| Compound | Symmetry | System | Theory | Remark | Result |
|---|---|---|---|---|---|
| oxygen vacancy (V_O) close to the interface between amorphous HfO₂ and amorphous Al₂O₃ | - | 3.0 Å from interface 1 in a-Al₂O₃, coordinated by 3 Al, EF at the a-HfO₂ VBM, chemical potential referenced to O₂ molecules | HISS | one site in one model; a lower structure may be missing; not checked against measurements | E_form(q = +2) -3.36 eV |
| 4H-carborundum | - | oxygen interstitial neighboring a sulfur dopant on a carbon site (Oᵢ–S_C), 4H polytype, charge 0, on the C site with 4 Si at 1.89 Å, atom: S with 4 Si at 2.07 to 2.27 Å and 1 O at 2.29 Å, part of the defect | r2SCAN ΔSCF | such values missed their lab check, which had only other elements | S 2p XPS chemical shift vs. S on the C site (q = +2) -1.66 eV; initial-state component of the S 2p XPS chemical shift, referenced to sulfur substituting for carbon in the +2 charge state -1.66 eV; final-state contribution to the S 2p core-level shift relative to S on the C site in charge state +2 0.00 eV |
| interstitial Sb in amorphous Ti₄₂Si₈N₅₀ | - | initial guess: largest voids, structure relaxed, mean across sites | r2SCAN | a learned potential made the glass | Bader partial charge of antimony at the transition state of the lowest-activation-energy hop -0.50 e; atoms-in-molecules (AIM) volume of Sb at the saddle of the easiest diffusion jump 31.3 Å^3; local magnetic moment of Sb at the transition state of the lowest-barrier jump 0 μB; d_min(Sb–X), X = any atom, at the lowest-energy-barrier saddle point 2.33 Å |
| am-HfO₂ with a surface F concentration of 6.7 at./nm² | - | C atom (bonded to 3 C and Ru; one of 2 alike) of intact adsorbed Ru(EtCp)2, 0.84 nm⁻² coverage | r2SCAN on r2SCAN+rVV10 geometries | one small patch, and a learned potential made the glass; the surface is metastable, as it has a lower form | Bader effective charge of carbon in the ground state -0.12 e; Bader charge on core-ionised C, counting the hole's positive charge -1.16 e; ΔN_Bader of the adsorbate (core-hole state minus ground state, overestimates charge transfer) 0.08; initial-state C 1s CLS range over like atoms (max − min) 0.13 eV |
| α-cristobalite SiO₂(101) slab bearing 4.9 single silanols (≡Si-OH) per square nanometer of surface | - | band of the O-H stretch of weakly hydrogen-bonded OH bonded to Si (the highest in wavenumber of 3 such; 2 modes per cell) at the reacting site after the step Zr-O-H* + HfCl4 → Zr-O-HfCl3* + HCl (earlier: ZrCl4 binds at O-H and loses Cl as HCl, then H2O replaces the grafted group's Cl with OH, releasing HCl (three times)), 1.6 nm² supercell | r2SCAN+rVV10 | such values missed their lab check in r2SCAN+rVV10; the product may have lower forms | lowest harmonic frequency in the band 3747 cm⁻¹; maximum harmonic wavenumber among the band's modes 3780 cm⁻¹ |
| amorphous Ga2O3 | - | O atom (of a hydroxyl; neighbours Ga at 1.86 Å (which has 4 O), Ga at 1.95 Å (5 O); H at 1.009 Å; 1.01 Å from the defect) at interstitial H (charge +1; as a hydroxyl; nearest metals Ga at 2.4 Å, Ga at 2.4 Å, Ga at 2.6 Å, Ga at 2.7 Å and Ga at 3.4 Å), 1 eV broadening, energy scale calibrated to ZnO's measured peak | LAK with a full core hole on r2SCAN geometries | such values missed their lab check; a learned potential made the glass | O K-edge absorption onset at a cross section of 0.25 Mb 533.93 eV; centroid energy of the O K-edge absorption spectrum between 528 and 548 eV 539.59 eV; O K-edge XANES peak energy (peak 1 of 4) 537.6 eV; position of the 2nd of 4 oxygen K-edge absorption peaks 539.1 eV; energy of the 3rd of 4 absorption maxima at the oxygen K edge 542.2 eV; O K-edge NEXAFS peak position (4th of 4) 545.4 eV |
| aqueous conversion of [Sn(C3H4N2)2(H2O)2]²⁺ (distorted seesaw, singlet, ligand bound by 2 ring N, protonated at ring N ×2) to [Sn(C3H4N2)2(H2O)]²⁺ (trigonal pyramidal, singlet, ligand bound by 2 ring N, protonated at ring N ×2) | - | balanced by liquid water; ligand, in any protonation state: imidazole | LC-ωPBE-D3(BJ)/SMD//B3LYP-D4 with no outer waters | not checked against measurements | standard free energy change ΔG° at 25 °C 2.7 kJ mol⁻¹ |
| reaction 4 [Al(N(CH3)2)3]2(g) + TaBr5(g) → Al3Ta(s) + 5 Al(N(CH3)2)2Br(g) + 7 HN(CH3)2(g) + 7 CH3NCH2(g) | - | - | rev-vdW-DF2 | this method missed its lab check, putting depositions too far uphill | electronic energy of reaction 16.42 eV; ΔG at 200 °C with each gas at 1 bar 3.61 eV; ΔG at 300 °C with each gas at 1 bar 1.14 eV; ΔG at 400 °C with each gas at 1 bar -1.32 eV |
| surface reaction CH₃CH₂C_ads → CH₃CHC_ads + H_ads on single-crystal Ir(100) | - | - | optB88-vdW//rev-vdW-DF2 | not checked against measurements | ΔEr (each adsorbed species calculated separately) 0.04 eV |
| diffusion of the pair of substitutional Si and a vacancy on Ni sites along the Σ9 (221)[1-10] symmetric tilt grain boundary in CsCl-type NiAl | - | - | RPBE | not checked against measurements; a path might leave an antisite behind; the defect's lowest form includes an antisite, and might come apart; a lower path may exist | excess migration barrier over bulk for the easiest direction -0.06 eV; migration barrier in the easiest direction minus the bulk's, plus the segregation energy -1.70 eV |
| amorphous ternary oxide containing gallium and zinc in a mole ratio of 1 to 2 | - | Zn atom (bonded to 4 O; 3.87 Å from the defect) at an O vacancy (charge +2; the missing O was bonded to 1 Ga and 3 Zn; nearest metals Zn at 2.1 Å, Zn at 2.3 Å, Zn at 2.5 Å, Ga at 3.1 Å and Zn at 3.3 Å) | r2SCAN | not checked against measurements; a learned potential made the glass; includes a lasting rearrangement of the glass; without the cell's charged background, about 0.2 eV higher per unit of positive charge; with the core hole its sign may differ | Zn 1s binding energy shift in the initial-state approximation, relative to the Zn mean in the pristine film -0.37 eV; initial-state ΔBE(Zn 1s) vs. the same atom without the defect 0.17 eV |
| gaseous Ta(SH)3 | - | name: tris(sulfanyl)tantalum | CCSD(T)//ωB97X-D3(BJ) | not checked against measurements; a ground state's spin is unsure; the neutral has a lower form; this method's vertical and adiabatic electronic energies are in an impossible order, so at least one is poor | adiabatic EA (anion rearranges during geometry optimization) 3.39 eV |
| amorphous ternary oxide containing gallium and zinc in a mole ratio of 1 to 5 | - | O atom (neighbours Zn at 1.96 Å (which has 4 O), Zn at 1.96 Å (4 O), Zn at 2.01 Å (4 O), Zn at 2.02 Å (4 O)), sample 7, generated by quenching, no defect introduced | HSE06 ΔSCF on r2SCAN geometries | not checked against measurements; a learned potential made the glass | ΔBE(O 1s) relative to the O mean in the defect-free film -0.56 eV |
| amorphous In-Ga oxide (In:Ga = 2:1) | - | O atom (bonded to 2 In and 1 Ga at 1.88 to 2.13 Å), defect-free, quenched sample 6 | HSE06 on r2SCAN geometries | such values missed their lab check; a learned potential made the glass | ¹⁷O quadrupole coupling constant (C_Q) 3.99 MHz |
| SiHCl₂(ads) on CoSi(100) (Co/Si-terminated, precovered with Cp at 1.9 × 10¹⁴ cm⁻²) | - | 1.56 nm² surface supercell | r2SCAN+rVV10//rev-vdW-DF2 | the same calculation in rev-vdW-DF2 missed its lab check on clean surfaces; the slab's lower magnetic state isn't used; the clean surface's cell may differ in width | adsorption energy relative to that on the clean surface (positive = destabilized) -0.07 eV |
| amorphous ternary oxide containing indium and zinc in a mole ratio of 1 to 3 | - | O atom (bonded to 4 Zn; 3.19 Å from the defect) at an O vacancy holding two H (charge +2; as one H on metal and a hydroxyl; the missing O was bonded to 4 Zn; nearest metals Zn at 1.9 Å, Zn at 1.9 Å, Zn at 2.1 Å, Zn at 3.2 Å and Zn at 3.4 Å) | HSE06 on r2SCAN geometries | such values missed their lab check; a learned potential made the glass | ¹⁷O quadrupole coupling constant (C_Q) -1.34 MHz |
| Al-for-Ti substitution in the TiN(001)/a-ZrO₂/TiN(001) stack (excess O: 5.2 nm⁻²) | - | electrode surface layer at interface 1, local coordination 5×N + 1×O, areal concentration 8.6×10¹³ cm⁻² | HSE06 | one site in one model; another form of the defect shifts it differently; only its sign was checked against measurements | electron barrier shift (positive for an increase in effective work function) 0.04 eV |
| amorphous In-Ga-Zn oxide (In:Ga:Zn = 1:1:2) | - | In atom (neighbours O at 2.15, 2.16, 2.19, 2.20, 2.33 and 2.60 Å; nearest metal Zn at 3.16 Å; 3.96 Å from the defect) at an O vacancy holding one H (charge 0; as H on metal; the missing O was bonded to 1 In, 1 Ga and 1 Zn; nearest metals In at 2.0 Å, Zn at 2.2 Å, Ga at 2.4 Å, Zn at 3.1 Å and Zn at 3.2 Å) | LAK on r2SCAN geometries | not checked against measurements; a learned potential made the glass; it may ionize in a larger cell; the isotropic part lacks core polarization; this form is never the stable one in HSE06 | isotropic ¹¹⁵In HFCC 129 MHz; smallest-magnitude principal value of the ¹¹⁵In hyperfine tensor 127 MHz; ¹¹⁵In hyperfine coupling tensor principal component (intermediate in magnitude) 127 MHz; ¹¹⁵In hyperfine coupling tensor principal component (largest in magnitude) 133 MHz |
| amorphous ternary oxide containing indium and zinc in a mole ratio of 1 to 2 | - | O atom (bonded to 3 In and 1 Zn; 2.74 Å from the defect) at interstitial H (charge -1; as a hydroxyl; nearest metals Zn at 2.2 Å, Zn at 2.4 Å, Zn at 2.5 Å, In at 2.7 Å and In at 2.7 Å) | r2SCAN | such values missed their lab check; a learned potential made the glass; metals trap two of the electrons, and in HSE06 such forms are almost never as stable as charge +1; includes a lasting rearrangement of the glass | ¹⁷O quadrupole coupling constant (C_Q) 2.63 MHz; asymmetry parameter η of the electric field gradient tensor 0.58 |
| EtSH adsorbed on GaAs(100)-(2×2), ending in As dimers with one H each | - | molecular adsorbate, areal density 0.78 nm⁻² | r2SCAN+rVV10 | - | min. nonbonded d(S···As), S in adsorbate, As in surface 3.70 Å |
| reaction Rh(CH2CHCHCH2)(Cp)* → Rh(cyclo[CCHCHCHCH])(CH2CHCHCH2)* + H* on Rh(100) | - | - | rev-vdW-DF2 | this method missed its lab check; it probably has a faster way to split | apparent activation energy relative to the gas-phase reactant -3.51 eV |
| F on N's site near the interface of Al2O3 on GaN(0001) | - | 0.4 Å into the GaN from interface 1, the Ga face, (0001), of GaN against Al2O3 | HSE06 | one site in one model; a metastable level; this method missed its lab check | +2/+1 trap level above the GaN valence band edge 2.59 eV |
| subsurface interstitial O under the Sc-terminated ScSi(010) surface | - | axes c < a < b, the most weakly bound atom of an adsorbed layer of 10.3 O atoms/nm² (6 per cell), with the others left on the surface, most stable site 2.15 to 4.3 Å deep | rev-vdW-DF2 | this method missed its lab check on pure metals; a whole plane shifted sideways, so it may depend on the slab's size; reference state: metastable, as a structure with a displaced host atom lies lower | ΔE relative to on-surface O 0.51 eV |
| clean Ni(111) single-crystal surface | - | ordered monolayer of the phosphonic acid C12H27O3P (R-PO(OH)2 → RPO3* + H2, R = dodecyl), 1-molecule cell, 3.21 molecules/nm² | rev-vdW-DF2 | this kind of calculation missed its lab check | z_max(molecules) − z_max(uncoated surface), excluding H atoms 11.5 Å |
| clean GaSb (110) | - | reaction In(CH3)3(g) → In(CH3)2* + CH3* (dissociative adsorption; In(CH3)2 goes to the Sb atom and CH3 to the Ga atom) at two bonded surface atoms (bare Ga and bare Sb), surface cell area 1.58 nm² | rev-vdW-DF2//r2SCAN+rVV10 | not checked against measurements | E_ads of the unreacted molecule (negative = bound) -0.55 eV; reaction energy relative to the separated reactants -1.38 eV |
| Al₂O₃ on (0001)-oriented Al₀.₂₅Ga₀.₇₅N | - | Al atom (bonded to 4 O at 1.70 to 1.83 Å; 2.5 Å from the defect's centre; 4.5 Å into the amorphous Al2O3 from the interface at the Ga face (0001) of Al0.25Ga0.75N) at interstitial H (charge -1; 3.4 Å into the amorphous Al2O3 from the interface at the Ga face (0001) of Al0.25Ga0.75N) in a stack | HSE06 | one small model of the interface; the glass has partly ordered | IAO-derived net atomic charge q(Al) in the ground state 1.33 e |
| gas-phase dissociation Ni(OH)(iPr-amd) → Ni(OH) + iPr-amd | - | iPr-amd: N,N'-diisopropylacetamidinato | B2GP-PLYP-D3(BJ)//ωB97X-D3(BJ) | not checked against measurements; spin-contaminated; an electronic state is unsure | BDE at 0 K 4.31 eV |
| O3≡Si• dangling bond near the SiO₂/Si(001) interface | - | 3.1 Å into the amorphous SiO2 from interface 1, total charge 0, reaction: Si-H + H2O → Si-OH + H2 | HSE06 + transition-state theory with a kT/h prefactor | one path at one site in one model; not checked against measurements | log10 of the ZPE-corrected forward rate constant in s⁻¹ at 125 °C -7.7; log10 of the ZPE-corrected forward rate constant in s⁻¹ at 400 °C 0.9; zero-point-corrected log10 of the reverse reaction rate in s⁻¹ at 125 °C -18.2; zero-point-corrected log10 of the reverse reaction rate in s⁻¹ at 400 °C -5.3 |
| CuAu-I ordered In₀.₅Ga₀.₅As | P-4m2 | missing arsenic atom neighboring a beryllium dopant on a gallium site (v_As–Be_Ga), In and Ga in alternate (001) planes (the real alloy is mostly random), charge +2, Cs symmetry, local vibrational mode: the highest of 3, mainly a stretch of As-Be | r2SCAN | - | fraction of the mode's kinetic energy localized on the defect's Be atom 0.93; fractional contribution to the kinetic energy of the mode from one arsenic atom located 2.21 Å from the defect beryllium 0.05; vibration angle of the defect's Be atom with respect to the c-axis 39 deg |
| 2H-MoS₂ (P63/mmc) substitutionally doped with titanium to 7.7×10²⁰ cm⁻³ (4.17% of the molybdenum sites) | - | neutral dopants periodically arranged in the layered bulk, cell fixed to the undoped r2SCAN+rVV10 one, spin-orbit interaction omitted | HSE06 on r2SCAN+rVV10 geometries | not checked against measurements | calculated energy gap of the pure host crystal 1.489 eV; calculated energy gap between the highest occupied and lowest unoccupied bands of the doped cell on the k-point mesh 0.345 eV |
| Si vacancy near the SiO₂/4H-SiC(1-100) interface | - | 1.1 Å into 4H-SiC from interface 2, site bonded to 3 C + 1 O | TASK | one site in one model; a metastable level in HSE06; the defect moves or rebonds away from this site; includes a wider rearrangement of the stack; its rebonding leaves an atom further out short of a bond; a broken-symmetry spin state; the same calculation in HSE06 missed its lab check | Et − Ev (0/-1), 4H-SiC 1.16 eV |
| interstitial H near the interface of HfO2/SiO2 on Si(001) | - | 1.4 Å into the amorphous SiO2 from interface 1, the upper (001) face of Si against SiO2, bonded to 2 Si at charge +1, bonded to 1 Si at charge -1, Fermi level at the VBM of Si, against H2 molecules | HISS | one site in one model; its rebonding leaves an atom further out short of a bond; not checked against measurements | E_form(q = 0) 1.10 eV; E_form(q = -1) 2.24 eV |